DFT results

Q: What does r²SCAN give for PdTeSe (P2₁/c)?
A: The density of electronic states g(E) within roughly 0.4 eV on either side of the Fermi level is 0.542 states/eV per atom.

Q: What does PBEsol give for neutral V(O) (4-fold site) in CsW₃O₉ (P6/mmm) (26-atom simulation cell)?
A: The density of electronic states g(E) within roughly 0.4 eV on either side of the Fermi level is 0.174 states/eV per atom.